Calculated properties

slab model of the orthorhombic Pca21 HfO₂ (110) surface (free-standing, 8 cation layers), [001] polar axis, added O coverage of 1 per 36 Å² on each face, bound as peroxide / r²SCAN+rVV10 (remark: not checked against measurements) / energy change from the bare film (per O added as a peroxide, taking up O2, negative if favorable): -0.039 eV / magnitude of the difference between its faces' vacuum levels: 0.01 eV / change in ionisation energy from the bare film (from the bulk band edge, mean of both faces): 1.19 eV
a single Cr adatom on bare Si(100), with buckled dimers (p(2×2)) / rev-vdW-DF2 (remark: the same calculation in r2SCAN+rVV10 missed its lab check on barriers; the adatom is metastable, as it's lower once it enters or rearranges the surface; probably depends on the cell's size) / hopping diffusion barrier in the easiest direction: 0.481 eV
amorphous InGaZnO_x (In/Ga/Zn molar ratio 2/1/2), H atom (neighbours Zn at 1.65 Å (which has 3 O), Zn at 1.69 Å (3 O); nearest O at 2.43 and 2.76 Å) at an O vacancy holding one H (charge -1; as H on metal; the missing O was bonded to 2 In and 2 Zn; nearest metals In at 2.0 Å, Zn at 2.0 Å, In at 2.1 Å, Zn at 2.3 Å and Ga at 3.4 Å) / HSE06 on r²SCAN geometries (remark: such values missed their lab check, which had only other elements; a learned potential made the glass; it may ionize in a larger cell; metals trap two of the electrons, and in HSE06 such forms are almost never as stable as charge +1) / quadrupole coupling C_Q of ²H: 0.075 MHz / field-gradient asymmetry η: 0.24
O migration at Ir(100) (toward the bulk), 1.7 O/nm², most stable site at depth ≤ 2.15 Å → most stable site at 2.15–4.3 Å depth / BEEF-vdW on rescaled rev-vdW-DF2 geometries (remark: not checked against measurements; the real surface reconstructs, unlike this one; the saddle leads to a state with a displaced host atom; not the effective barrier, as the route passes a lower minimum that would trap the atom) / energy of the saddle point relative to the starting site (without zero-point energy): 1.70 eV
TS2 for Sn–O bond cleavage in Sn(OH)₃-OSn(OH)₃ (SnO₂ cluster model) by aqueous HF₂⁻, 2 further explicit waters, etchant at 1 mol/L, a path on which the metal first binds the new group; at this point: Sn-F forms / B3LYP-D4/C-PCM / Sn-O distance (bond to the leaving group): 2.134 Å / magnitude of the imaginary frequency: 86 cm-1 / Sn-F distance (forming bond): 3.002 Å / angle between the forming bond and the bond to the leaving group: 74 degrees
elementary step SiH₃N(CH₃)₂* → N(CH₃)₂* + SiH₃* on the Si-terminated tetragonal WSi₂(112) slab bearing 9.6 CO species per nm², surface cell area 1.24 nm² / r²SCAN+rVV10//rev-vdW-DF2 (remark: the same calculation in rev-vdW-DF2 missed its lab check on clean surfaces' barriers; the layer has a lower arrangement that the search missed; the surface itself rearranges; counts from the reactant's rearranged layer; the top may be too high, as its layer is in a higher form than the reactant's; the search may have missed a lower arrangement of the layer; may include a further rebuilding of the surface; the layer is metastable) / energy of the transition state relative to the gas-phase reactant: 0.83 eV
the gas-phase abstraction Rh(EtCp)(chd) + CH3 → Rh(cyclo[C(CH2CH2)CHCHCHCH])(chd) + CH4, chd: 1,3-cyclohexadiene / PBE0-D3(BJ)//ωB97X-D3(BJ) (remark: the same calculation in ωB97M-V missed its lab check on transition metals' reaction enthalpies) / reaction enthalpy at 298 K: -19.0 kJ/mol
atomic nitrogen on the bare IrO₂(110) surface, areal density of adsorbates: 0.83 nm⁻² / r²SCAN+rVV10 (remark: the thin slab distorts; at best metastable, as a reacted form is lower in r2SCAN+rVV10; a bond of the surface opens) / shortest bond from adsorbate N to surface Ir: 1.88 Å / shortest bond from adsorbate N to surface O: 1.24 Å
amorphous oxide of Ga and Zn in the atomic ratio 2:1, O atom (bonded to 2 Ga and 1 Zn; 2.72 Å from the defect) at an O vacancy holding two H (charge +2; as one H on metal and a hydroxyl; the missing O was bonded to 2 Ga and 2 Zn; nearest metals Ga at 1.7 Å, Ga at 2.3 Å, Zn at 2.4 Å, Zn at 2.5 Å and Ga at 3.5 Å) / r2SCAN meta-GGA (remark: such values missed their lab check; a learned potential made the glass) / quadrupole coupling C_Q of ¹⁷O: 4.81 MHz / field-gradient asymmetry η: 0.66
GaAs (gallium monoarsenide), Os incorporated on the Ga sublattice, charge 0, spin 1/2, about C3v symmetry, nucleus: Os with 4 As at 2.38 to 2.40 Å, part of the defect and with the most spin / HSE06 hybrid DFT (remark: transition-metal guests' couplings missed their lab check; sensitive to the k-mesh; much of the isotropic part may be the PAW potential's error; the PAW potential made test molecules' isotropic parts too large; the orbital term is left out, and may be large; the isotropic part lacks core polarization; in a test radical the isotropic part was over 25% off the all-electron value) / principal ¹⁸⁹Os hyperfine value (smallest in size): 75.6 MHz / principal ¹⁸⁹Os hyperfine value (middle in size): -181 MHz / principal ¹⁸⁹Os hyperfine value (largest in size): -181 MHz
ordered Hf₀.₅Zr₀.₅O₂ (space group Pc), complex formed by Sc incorporated on the Hf sublattice and C incorporated on the O sublattice, polar orthorhombic phase, Hf and Zr in alternate (001) planes, charge 0, spin 1/2, on the O site with 2 Hf and 1 Zr at a mean 2.11 Å, about C1 symmetry, nucleus: Sc with 6 O at 2.03 to 2.28 Å and 1 C at 2.26 Å, part of the defect, 2.26 Å from the atom with the most spin / r²SCAN on HSE06 geometries (remark: transition-metal guests' couplings missed their lab check; this charge is never the stable one) / isotropic ⁴⁵Sc hyperfine coupling a: -8.58 MHz / axial ⁴⁵Sc hyperfine coupling b (A∥ = a + 2b): 3.02 MHz
fluorinated (10-10) facet of wurtzite-phase ZnO carrying 11.9 F per square nanometre, ligand transfer F* + AlCl(CH3)2 → Cl* + AlF(CH3)2, which hands Cl to a top Zn atom (originally bonded to 4 F and 1 O; already with 1 Cl in place of as many F), 1.34 nm² surface cell / HSE06-D3(BJ)//r²SCAN+rVV10 (remark: r2SCAN+rVV10 missed its lab check on barriers; a higher saddle may lie on the way; a lower path may exist; a more strongly bound state lies off this path; the surface is metastable, as it has a lower form) / overall barrier (largest rise from any state to a later one, desorption included): 1.61 eV
Ru (space group P63/mmc, no. 194), chlorine-fluorine complex with each atom occupying its own ruthenium vacancy in an off-centre position, supercell, N_sites = 96 / PBEsol on rescaled r²SCAN geometries (remark: not checked against measurements; may include binding to the vacancies beside the guests; the two sharing one site, which wasn't tried, may be lower; only an order of magnitude, with no vibrational entropy) / log10 of the equilibrium pairing constant (the pairs' concentration over the product of the lone atoms', all per host atom, in dilute solution at 100 °C): 19.0 / log10 of the equilibrium pairing constant (the pairs' concentration over the product of the lone atoms', all per host atom, in dilute solution at 400 °C): 10.7
TaSi₂ (tantalum disilicide) (space group P6₂22), diffusion of interstitial H, highest saddle point on the [001] migration path, H adjacent to 2 Si and 1 Ta / r2SCAN meta-GGA (remark: rough, from a coarse k-mesh) / relaxation volume: 3.8 Å³
cleavage of the Ge-Ge linkage in the Ge cluster model GeH(GeH₃)(OH)-GeH₃ by aqueous HF together with H₃O⁺, associative route in 1 M pre-associated etchant with 3 extra explicit solvent waters / r²SCAN-D4/SMD//B3LYP-D4 (remark: this method missed its lab check) / Gibbs energy of the reactant complex relative to the separated reactants (25 °C): 9.8 kJ/mol / Gibbs energy of the first transition state relative to the separated reactants (Ge-F forms and H transfer, 25 °C): 18.4 kJ/mol / Gibbs energy of the first intermediate relative to the separated reactants (adduct, 25 °C): 12.2 kJ/mol / Gibbs energy of the second transition state relative to the separated reactants (Ge-Ge breaks, 25 °C): 143.5 kJ/mol / Gibbs energy of the second intermediate relative to the separated reactants (with the bond broken and a new group on the center, 25 °C): 137.1 kJ/mol / Gibbs energy of the product complex relative to the separated reactants (25 °C): -0.2 kJ/mol
amorphous form of Ga₂O₃, O atom (bonded to 3 Ga; 3.08 Å from the defect) (the higher in coupling of 2 such) at interstitial H (charge -1; as a hydroxyl; nearest metals Ga at 2.4 Å, Ga at 2.6 Å, Ga at 2.6 Å, Ga at 2.7 Å and Ga at 2.8 Å) / r2SCAN meta-GGA (remark: such values missed their lab check; a learned potential made the glass; metals trap two of the electrons; includes a lasting rearrangement of the glass) / quadrupole coupling C_Q of ¹⁷O: 4.40 MHz / field-gradient asymmetry η: 0.46
gas-phase silyl-transfer TS leading from the reactants NiCl₂ and SiH₂Cl₂ to the products Ni(SiHCl₂)Cl and HCl, reaction in the triplet state / ωB97X-D3(BJ) / magnitude of the imaginary frequency: 511 cm-1 / Ni-Cl distance (additional bond between the two reactants): 2.47 Å / Ni-Cl Mayer bond order (additional bond between the two reactants): 0.36 / Ni-H distance (additional bond between the two reactants): 1.81 Å / Ni-H Mayer bond order (additional bond between the two reactants): 0.18 / total Hirshfeld charge on the first reactant's atoms: -0.15 e
rutile-type TiO₂ with 2 substitutional In on the Ti sublattice and 2 interstitial H per 8-formula-unit cell, lowest arrangement found, stress-free, space group Pm, the ideal rutile cell's axes a ≤ b, single domain at 0 K and fixed strain / DFT-LDA (remark: the same calculation in r2SCAN+rVV10 missed its lab check; undoped rutile TiO2 comes out much too soft) / mean static permittivity: 61.6 / static permittivity along a: 64.6 / static permittivity along b: 71.6 / static permittivity along c: 48.5
cubic BAs (space group F-43m), C on As's site next to C on As's site, charge 0, Cs symmetry, local vibrational mode: the 9th highest of 12 found about its light atoms, in a phonon gap / r2SCAN meta-GGA (remark: its lab check passed, but had no case like this; the structure may be metastable in r2SCAN; a nearby empty level may soften the modes too much; further local modes may be missing) / harmonic wavenumber: 408 cm-1 / harmonic wavenumber (¹³C in place of ¹²C at both of the defect's C): 401 cm-1
aqueous-phase rupture of the Si–O linkage by the HF₂⁻ ion in a silylated oxide or low-permittivity film modeled as the cluster Si(C₂H₅)(CH₃)₂-OSiH₃, 3 additional explicit water molecules, 1 M etchant, associative mechanism / ωB97M-V/C-PCM//B3LYP-D4 (remark: this method missed its lab check; the change with temperature is unreliable) / log10 of the Eyring rate per bond in s⁻¹ (80 °C, 1 mol/L of etchant): -2.5
a shorted capacitor of polar (Pca21) Hf0.5Zr0.5O2 (001) between Ti-ended TiN(111) electrodes, 8 cation planes thick, ordered alloy, rock-salt TiN strained to fit the film, abrupt single-domain model, polarization counted from cubic fluorite, polarized from bottom to top, with one added H atom between cation planes 7 and 8 from the bottom, one per 79 Å², neutral cell / spin-polarized r²SCAN+rVV10 on geometries relaxed without spin (remark: not checked against measurements; the film became distorted at an interface) / formation energy of the added H (relative to H2 at 0 K, uncorrected): 0.01 eV
interstitial O near the interface of SiO2 on 4H-SiC(11-20), 7.4 Å into the 4H-SiC from interface 2, bonded to 1 C + 1 Si at charge 0, bonded to 4 Si at charge -2 / HSE06 hybrid DFT (remark: one site in one model) / net spin moment (charge state 0): 0.00 μB / length of the O atom's shortest bond, to C (charge state 0): 1.395 Å / intrinsic atomic orbital (IAO) charge of the O atom (charge state 0): -0.65 e
gaseous TaCl4(NiPr2)⁺, doublet, cation of: tetrachloro(diisopropylamido)tantalum / ωB97X-D3(BJ) (remark: the ion is at best metastable) / shortest Ta-Cl distance (center to ligand): 2.226 Å / longest Ta-Cl distance (center to ligand): 2.296 Å / Ta-N distance: 2.167 Å / smallest Cl-Ta-Cl angle: 97 degrees / largest Cl-Ta-Cl angle: 157 degrees / smallest Cl-Ta-N angle: 78 degrees
PtCoO2 (space group R-3m), delafossite structure, in tension along [10-10], other stresses relaxed / r2SCAN meta-GGA / transverse strain (perpendicular to the load and to [-12-10], at 15% tensile strain): -2.1 % / transverse strain (perpendicular to the load and to [-12-10], at 17.5% tensile strain): -2.4 % / transverse strain (perpendicular to the load and to [-12-10], at 20% tensile strain): -2.6 % / transverse strain (perpendicular to the load and to [-12-10], at 22.5% tensile strain): -2.9 % / transverse strain (perpendicular to the load and to [-12-10], at 25% tensile strain): -3.2 %
gaseous Al(SiH3)Cl, name: chloro(silyl)aluminium / binary-encounter-Bethe (BEB) theory on G0W0 levels//ωB97X-D3(BJ) (remark: not checked against measurements) / electron-impact ionization rate coefficient (Maxwellian electrons, kT = 2 eV): 6.1e-16 m³/s / electron-impact ionization rate coefficient (Maxwellian electrons, kT = 3 eV): 4e-15 m³/s / electron-impact ionization rate coefficient (Maxwellian electrons, kT = 5 eV): 2.3e-14 m³/s / electron-impact ionization rate coefficient (Maxwellian electrons, kT = 10 eV): 1e-13 m³/s
Hf₀.₅Zr₀.₅O₂, tetragonal, S.G. P42/nmc, cation sites 3.12% La and 3.12% P, 0 GPa, Hf₁₅Zr₁₅LaPO₆₄ quasirandom supercell, single configuration / HSE06 hybrid DFT (remark: not checked against measurements; the tetragonal cell is distorted, and is tetragonal only on average) / computed band gap (counting any defect levels): 5.86 eV
Cl on O's site in amorphous InGaZnO4 (cooled at 3 K/ps), at an O site originally bonded to Zn at 2.02 Å, In at 2.07 Å, Zn at 2.10 Å, In at 2.12 Å / HSE06 (relaxed in HSE06) (remark: a learned potential made the glass; not checked against measurements; one site in one model; includes a lasting rearrangement of the glass) / Fermi level, counted upwards from the conduction band minimum, at which the ion takes two electrons and parts into a neutral O vacancy and a distant ion (charge +1): 0.33 eV
reaction Co(tmeda)Cl₂* + Al* → Co(tmeda)Cl* + AlCl* on Co(0001), tmeda: tetramethylethylenediamine / rev-vdW-DF2 (remark: this method missed its lab check; a bond is so stretched that an adsorbate may be little more than its pieces; only an estimate, as no saddle converged) / activation barrier from the separately adsorbed reactants: 0.05 eV
amorphous Y₂Si₂O₇ network, reaction Si-O + HF → Si-F + H-O of one molecule with one Si-O bond, one representative site, d(Si–O) = 1.64 Å, ∠Si–O–Si = 134°, attacked Si bound to 4 O, leaving O to 2 Si / PBE0-D3(BJ) on r²SCAN+rVV10 geometries (remark: the same calculation in r2SCAN+rVV10 missed its lab check on reaction energies; a learned potential made the glass; the search is unsure in glasses with a metal) / reaction energy (from the free gas and the empty glass, negative if favourable): 0.64 eV
Ta₂N (tantalum heminitride) (space group P-31m), V_N–P complex, energetically most favorable N site, P adjacent to 6 Ta / r2SCAN meta-GGA (remark: rough, from a coarse k-mesh) / relaxation volume: 12.0 Å³
a bilayer of PtSSe (S-Pt-Se from the bottom) in AbC BcA stacking, sites lettered from the bottom, anions in capitals / DFT-LDA (remark: not checked against measurements) / energy relative to AbC AbC stacking: 100.31 meV per unit cell / interlayer spacing between the facing atomic planes: 2.915 Å / electrostatic potential step (vacuum above minus below): 1142.7 mV / interlayer shear mode of rigid layers: 12.2 cm-1 / interlayer breathing mode of rigid layers: 29.9 cm-1
gaseous InO(OH), name: hydroxooxoindium / G0W0@ωB97X-D3(BJ)//ωB97X-D3(BJ) (remark: not checked against measurements) / binding energy of occupied level 2 (counted from the highest, with levels of like energy grouped): 11.3 eV / binding energy of occupied level 3 (counted from the highest, with levels of like energy grouped): 12.6 eV / binding energy of occupied level 4 (counted from the highest, with levels of like energy grouped): 13.6 eV / binding energy of occupied level 5 (counted from the highest, with levels of like energy grouped): 17.1 eV / binding energy of occupied level 6 (counted from the highest, with levels of like energy grouped): 23.7 eV / binding energy of occupied level 7 (counted from the highest, with levels of like energy grouped): 25.9 eV